First-principles data

Q: What does r2SCAN give for the lead vanadium sulfide PbVS3 in Cmc21, no. 36?
A: The electron band mass is 0.48 m0.

Task: estimate the optB88-vdW result for C7H6FN3O4S2 in P1, no. 1 (+2.4% (001) biaxial strain, out-of-plane dimension fixed) (remark: doubtful).
Answer: electron band mass 8.54 m0